First-principles data

1. Ta grown pseudomorphically on Pd(111): r2SCAN+rVV10 (remark: this method missed its lab check on wetting; the program warned about an electronic state; the slab's magnetism may be an artefact) ΔE_f (ML 1) per atom vs. unstrained bulk metal, negative for wetting 0.34 eV, incremental formation energy per atom of layer 2 vs. unstrained bulk metal 0.06 eV, incremental formation energy per atom of layer 3 vs. unstrained bulk metal 0.31 eV, change in surface energy on adding the first monolayer, relative to the bulk metal 0.84 J/m^2, first-layer binding energy per atom with respect to isolated gas-phase atoms (positive if bound) 7.96 eV, energy per film atom to move the first monolayer from on top of the substrate to just below its top layer -1.12 eV
2. ClF3* on m-HfO2(001) fluorinated with 7.6 bridging F per nm², molecular adsorbate, areal density 0.95 nm⁻²: r2SCAN+rVV10 (remark: not checked against measurements; one of several forms of this termination; the surface is metastable, as it has a lower form; at best metastable, as a reacted form is lower in r2SCAN+rVV10) binding energy to the surface (negative if bound) -0.89 eV
3. a 4-layer stack of MoSe2 in AbA BcB AbA BcB stacking, sites lettered from the bottom, anions in capitals: rev-vdW-DF2 with spin-orbit coupling (remark: not checked against measurements) layer-resolved CBM weight (layer 1, numbered bottom to top) 15 %, layer-resolved CBM weight (layer 2, numbered bottom to top) 30 %, layer-resolved CBM weight (layer 3, numbered bottom to top) 41 %, layer-resolved CBM weight (layer 4, numbered bottom to top) 14 %
4. Si vacancy close to the Si(001)/SiO2 interface in model no. 3, depth 0.6 Å in Si (interface 2), 2 O + 2 Si coordination: HISS (remark: one site in one model; one charge is only metastable; includes a wider rearrangement of the stack; not converged with the cell's size; the same calculation in HSE06 missed its lab check) +2/+1 trap level above the silicon valence band edge -0.96 eV, 0/-1 trap level above the silicon valence band edge 2.17 eV, 0/-2 trap level above the silicon valence band edge 1.79 eV, -1/-2 trap level above the silicon valence band edge 1.42 eV
5. gaseous SiOBr2, name: dibromooxosilicon: ωB97M-V//ωB97X-D3(BJ) vertical ionization energy 10.86 eV, adiabatic IP 10.32 eV
6. YAG (Y3Al5O12) (Ia-3d), sulfur replacing oxygen: DD-RSH-CAM d_NN(S–O) at q = +6 1.50 angstrom, S off-site displacement, q = +6 1.54 angstrom, d_NN(S–O) at q = +4 1.57 angstrom, S off-site displacement, q = +4 1.24 angstrom, d_NN(S–O) at q = +2 1.66 angstrom, S off-site displacement, q = +2 0.71 angstrom
7. Pca2₁ ZrO2 with Y on 6.25% and Ta on 6.25% of the cation sites, Zr28Y2Ta2O64 SQS supercell, one configuration, matched to the polar phase's (001) plane at 0% biaxial strain, own lowest-energy orientation: r2SCAN+rVV10 (remark: not checked against measurements) smallest pseudocubic lattice constant 5.069 angstrom, second-longest pseudocubic lattice parameter 5.091 angstrom, longest pseudocubic lattice constant 5.274 angstrom
8. one Bi atom on free-standing pristine monolayer 1H-MoSe2, where it lands: r2SCAN+rVV10 (remark: this method missed its lab check) magnitude of z relative to the sheet midplane 4.66 angstrom